| compound | space group | case | method | result |
|---|---|---|---|---|
| Mo1 Zn5 | Cmmm, orthorhombic | - | MACE-MPA-0 (machine-learned potential) | volume 14 Å^3/atom |
| B2 Ga1 N2 P1 | I-4m2, tetragonal | (001) plane strained biaxially by +2.4% | PBEsol+D3 | strain energy 12.53 meV/atom; avg. in-plane stress (+ = tension) 8.862 GPa |
| ordered CsAuSe$_{1.5}$S$_{0.5}$ | Amm2, orthorhombic | - | optB88-vdW | calculated lowest direct bandgap 1.233 eV |
| Ge1 S2 | Fdd2, orthorhombic | - | PET-OMAD-S (machine-learned potential) | softest optical mode frequency at q = 0 (negative if unstable) 39.48 cm^-1 |